Computed values

Compound  Symmetry  Functional  Remark  Magnetic moment [μB/atom]
LuCl3  R-3  r²SCAN+D4  -  0.00
PbNa2I4  I4/mmm, No. 139  r²SCAN+rVV10  -  0.00
Hg2Si2O5  C2  r²SCANh  -  0.00
U10C2S3  P-3m1, No. 164  r2SCAN  the magnetic order is undecided  0.07
FeMnLaGe2  I-4m2, No. 119  r2SCAN  -  0.00
MoGaFe2O6  R3, No. 146  r²SCAN+U  -  0.70
beta-HfNBr  R-3m, No. 166  r²SCAN+rVV10  -  0.00
Ca5Si3  I4/mcm, No. 140  r2SCAN  -  0.00
Li10MnFeN4  P6/mmm  r2SCAN  the magnetic order is undecided  0.44
CsBa2Th2NbO9  P-3m1  HSE06  -  0.00
PtK2  Fm-3m, No. 225  r2SCAN  -  0.00
Ta5Li3Na2S10  R3m, No. 160  r2SCAN  -  0.00